First-principles data

With rev-vdW-DF2, we obtain for the surface reaction Al(CH₃)₃(a) → Al(CH₃)₂(a) + CH₃(a) on Al-terminated RuAl(100) with F preadsorbed at 13.0 atoms nm⁻² (1.07 nm² of surface per periodic cell) (remark: this method missed its lab check on clean surfaces' barriers; the surface itself rearranges; the layer rearranges into a higher form than its reference, and a lower one may exist; any barrier to entering the layer is left out; an earlier saddle may be higher) an apparent activation barrier, referenced to the gas-phase reactant of -0.94 eV. Calculations on the CH₃CH₂OH* → CH₃CH₂O* + H* step on the (0001) facet of Ru precovered with 1.3 COD per nm² (1.59 nm² cell, cod: 1,5-cyclooctadiene) with RPBE//rev-vdW-DF2 (remark: any barrier to entering the layer is left out) yield an apparent activation barrier, referenced to the gas-phase reactant of 0.89 eV. Calculations on the reaction Cu(iPr-amd)* → Cu* + iPr-amd* on Al-terminated θ-CuAl2(001) precovered with 2.7 CH3CH(CH2)CH3 per nm² (1.83 nm² cell, iPr-amd: N,N'-diisopropylacetamidinate) with r2SCAN+rVV10//rev-vdW-DF2 (remark: the same calculation in rev-vdW-DF2 missed its lab check on clean surfaces' barriers; the surface itself rearranges; counts from the reactant's rearranged layer; the search may have missed a lower arrangement of the layer) yield an apparent activation barrier, referenced to the gas-phase reactant of -3.98 eV and an E_TS(covered) − E_TS(clean), both relative to the gas phase of -0.04 eV. Calculations on O abstraction from HCHO* forming CH₂* and O* on Mo(110) functionalized with 2.3 acac per nm² (1.75 nm² cell, acac: acetylacetonate) with optB88-vdW//rev-vdW-DF2 (remark: the same calculation in rev-vdW-DF2 missed its lab check on clean surfaces' barriers; the layer has a lower arrangement that the search missed; any barrier to entering the layer is left out) yield an apparent activation barrier, referenced to the gas-phase reactant of -1.29 eV. With rev-vdW-DF2, we obtain for the reaction AlH3(N(CH3)3)* → AlH3* + N(CH3)3* on Al-terminated Al3Ti(110) precovered with 6.4 I per nm² (1.4 nm² cell) (remark: this method missed its lab check on clean surfaces' barriers; the layer has a lower arrangement that the search missed; any barrier to entering the layer is left out; only an estimate, as no saddle converged) an apparent activation barrier, referenced to the gas-phase reactant of -0.33 eV. Calculations on the reaction Co(Me-amd)2* → Co(Me-amd)* + Me-amd* on Si-terminated CoSi2(111) precovered with 8.1 H per nm² (1.49 nm² cell, Me-amd: N,N'-dimethylacetamidinate) with optB88-vdW//rev-vdW-DF2 (remark: the same calculation in rev-vdW-DF2 missed its lab check on clean surfaces' barriers; the layer has a lower arrangement that the search missed; the saddle has no imaginary mode on a rigid slab) yield an apparent activation barrier, referenced to the gas-phase reactant of -3.93 eV. With rev-vdW-DF2, we obtain for the reaction Ti(N(CH3)2)2Cl2* → Ti(CH3NCH2)(N(CH3)2)Cl2* + H* on Si-terminated C54-TiSi2(111) precovered with 8.8 Cl per nm² (1.36 nm² of surface per periodic cell) (remark: this method missed its lab check on clean surfaces' barriers; the barrier may be too high, as the path starts above the reactants' lowest state; the surface itself rearranges; counts from the reactant's rearranged layer; the top may be too high, as its layer is in a higher form than the reactant's; the search may have missed a lower arrangement of the layer; may include a further rebuilding of the surface) an apparent activation barrier, referenced to the gas-phase reactant of 0.91 eV. Calculations on the reaction Ir(MeCp)(cod)* → Ir(MeCp)* + cod* on Ir(111) precovered with 0.6 (MeCp) per nm² (1.61 nm² cell, cod: 1,5-cyclooctadiene) with RPBE//rev-vdW-DF2 (remark: DFT didn't follow the whole path) yield an apparent activation barrier, referenced to the gas-phase reactant of 3.04 eV. Calculations on the HCOOH* → COOH* + H* step on rhodium(111) carrying 2.5 preadsorbed N,N'-dimethylacetamidinate (Me-amd) ligands per nm² (1.57 nm² cell, Me-amd: N,N'-dimethylacetamidinate) with RPBE//rev-vdW-DF2 (remark: the barrier may be too high, as the path starts above the reactants' lowest state; any barrier to entering the layer is left out) yield an apparent activation barrier, referenced to the gas-phase reactant of 0.71 eV. With r2SCAN+rVV10//rev-vdW-DF2, we obtain for Si₃H₈* → SiH₃SiH₂SiH₂* + H* on the Ni-terminated (100) surface of δ-Ni₂Si (b < a < c setting) with 2.9 CH₂CHCH₂/nm² preadsorbed (1.05 nm² of surface per periodic cell) (remark: the same calculation in rev-vdW-DF2 missed its lab check on clean surfaces' barriers; the layer rearranges into a higher form than its reference, and a lower one may exist) an apparent activation barrier, referenced to the gas-phase reactant of -2.22 eV and an E_TS(covered) − E_TS(clean), both relative to the gas phase of 1.70 eV. With rev-vdW-DF2, we obtain for the surface reaction SiH₃CH₃(a) → CH₃(a) + SiH₃(a) on Si-terminated NbSi₂(10-12) with I preadsorbed at 5.2 atoms nm⁻² (1.53 nm² of surface per periodic cell) (remark: this method missed its lab check on clean surfaces' barriers; the surface itself rearranges; the layer rearranges into a higher form than its reference, and a lower one may exist; a lower path, on which other bonds change too, may exist) an apparent activation barrier, referenced to the gas-phase reactant of 1.44 eV. With rev-vdW-DF2, we obtain for the reaction Ni(iPr-amd)2* → Ni(iPr-amd)* + iPr-amd* on Al/Ni-terminated NiAl(110) precovered with 8.5 H per nm² (1.64 nm² cell, iPr-amd: N,N'-diisopropylacetamidinate) (remark: this method missed its lab check on clean surfaces' barriers; the barrier may be far too high, as the path may not begin at the reactant's lowest pose; the surface itself rearranges; any barrier to entering the layer is left out; DFT didn't follow the whole path) an apparent activation barrier, referenced to the gas-phase reactant of -1.00 eV.